DFT results

With ωB97M-V//ωB97X-D3(BJ), we obtain for the gas-phase dissociation BH2(SiMe3) → BH2 + SiMe3 (remark: not checked against measurements) a bond dissociation energy at 0 K of 3.79 eV.